According to r²SCANh, ZnGeAsP (No. 24) (remark: without LO-TO splitting) has a top optical phonon of 370 cm⁻¹.
According to DFT-r2SCAN, GaP3O9 (No. 9) (remark: without LO-TO splitting) has a top optical phonon of 1341 cm⁻¹.